formula, symmetry, case, functional, calculated band-gap energy [eV]
ordered YTa0.5Nb0.5O4, P2, at 8 GPa, DFT-LDA, 3.5
ordered AlAs0.25Sb0.75, Amm2, -, DFT (PBEsol), 0.4